Compound  Method  Remark  Result
monoclinic Ga2O3(100) grown on AgGaTe2(103)  r2SCAN+rVV10 with HSE06 band edges  -  valence offset (film less substrate) -2.71 eV; conduction offset (film less substrate) 0.399 eV
Mg(10-10)/CuBS2(101) interface  r2SCAN+rVV10  this method failed a lab check: work of separation  work of separation 1.34 J/m²